First-principles data

When interstitial H near the interface of amorphous Al2O3 on β-Ga2O3(-201) (1.2 Å into the amorphous Al2O3 from interface 2, bonded to 1 O at charge +1, bonded to 1 Ga at charge -1) is calculated with HISS (remark: one site in one model; one charge is only metastable; the same calculation in HSE06 missed its lab check), the (+1/0) CTL referenced to the VBM of β-Ga₂O₃ is 6.62 eV.